First-principles data

| Crystal | Space group | System | Functional | Work function [eV] |
|---|---|---|---|---|
| Fe3PtPdNi | Amm2 | (010) surface, 3.7 Å film | GGA-PBEsol | 4.82 |
| RbLi4La | P6/mmm | (11-20) surface, 7.8 Å film | PW91 | 2.69 |
| titanium monosilicide (010) surface | Cmmm | 8.4 Å thick layer | r²SCAN | 3.54 |
| Y2BiO2 | I4/mmm | (100) surface, 5.8 Å film | DFT-LDA | 3.36 |
| TiGeSi | F222 | (110) surface, 4.2 Å film | GGA-PBEsol | 3.83 |
| Ti2CoAl3 (110) surface | P4mm | 8.2 Å thick layer | RPBE | 4.02 |
| Pb3Se2Te (010) surface | C2/m | 6.7 Å thick layer | r²SCAN | 4.56 |
| VTaC2 (110) surface | P4/mmm | 6.5 Å thick layer | GGA-PBE | 3.76 |
| RhPtAl2 (110) surface | P4/mmm | 6.6 Å thick layer | r²SCAN | 4.92 |
| CsCl-type iron rhodium (110) surface | - | 4.2 Å thick layer | DFT-LDA | 5.14 |
| rock-salt scandium monoantimonide (001) surface | Fm-3m | 17.7 Å thick layer | GGA-PBE | 4.33 |
| MnFe2Ni9 | P-3m1 | (0001) surface, 12.1 Å film | GGA-PBEsol | 5.20 |